Task: estimate the HISS result for a neutral P-on-B antisite (next to 3 N and 1 P) in B3N2P (space group C222) (24-atom cell).
Answer: computed largest spacing between adjacent energy levels near the Fermi level 2.886 eV and computed HOMO-LUMO gap 2.886 eV

Q: What does PBEsol give for AgBaO₆SbSr (space group #82)?
A: The bulk modulus is 116 GPa.

Task: estimate the PBEsol result for yttrium on the niobium site (Y(Nb)) (5-fold site) in γ-N₃Nb₄ (space group #139) (1 of 20 replaced).
Answer: D(E) averaged from about 0.4 eV below to about 0.4 eV above EF 0.414 states/eV per atom

Q: What does r2SCAN give for the (11-20) surface of Ti2Ru4PtAl3 (space group R3m) (4.3 Å film)?
A: The D(E) averaged from about 0.2 eV below to about 0.2 eV above EF is 0.709 states/eV per atom.